Simulation summary

Ag3Zn3CdSn [Pmm2], Sb substituting for Sn, 1 in 4
functional: GGA-PBEsol
energy of substitution: 0.26 eV

MoTaSe₄ [P-6m2, #187], As_{Se} (next to 3 Mo), 1-in-16 replacement
functional: PET-OMat-S (machine-learned potential)
remark: doubtful: it includes the strain energy of another functional's geometry
energy of substitution: 1.22 eV

Cu₇InO₄ [P2/m, #10], N_{O} (4-fold site), 1-in-8 replacement
functional: SevenNet-l3i5 (machine-learned potential)
energy of substitution: 2.48 eV

vacancy-ordered double perovskite SnCs₂Cl₆, Al_{Sn}, 1-in-4 replacement
functional: r²SCAN
remark: doubtful: it includes the strain energy of another functional's geometry
energy of substitution: -0.14 eV

ScTaO4 [C2/c], Zr substituting for Sc, 1 in 4
functional: GGA-PBE
energy of substitution: 1.42 eV

Ga₂In₂Se₃Te [P3m1, #156], Sb_{Se} (site 1 of 3), 1-in-12 replacement
functional: optB86b-vdW
remark: doubtful: it includes the strain energy of another functional's geometry
energy of substitution: 1.81 eV

Mn₂Na₂PAs [P4mm, #99], Sb_{P}, 1-in-4 replacement
functional: PET-OMat-S (machine-learned potential)
energy of substitution: 1.31 eV

ordered WS₁.₅Se₀.₅ [P3m1, #156], N_{S} (site 3 of 3), 1-in-12 replacement
functional: r2SCAN+D3(BJ)-ATM
energy of substitution: 1.69 eV